DFT results

When aqueous [Ta(C2O4)2(OH)2(H2O)]⁻ (pentagonal bipyramidal, singlet, ligand bound by 4 carboxyl O; ligand, in any protonation state: oxalate) is calculated with B3LYP-D4/C-PCM with 12 explicit outer waters, the mean Ta–O_carboxyl distance is 2.140 angstrom, the mean Ta–OH bond distance is 1.899 angstrom, the mean Ta–O(water) bond distance is 2.211 angstrom, the number of solute–outer water hydrogen bonds with the solute as donor is 4 and the number of HOH···solute hydrogen bonds from the outer waters is 7.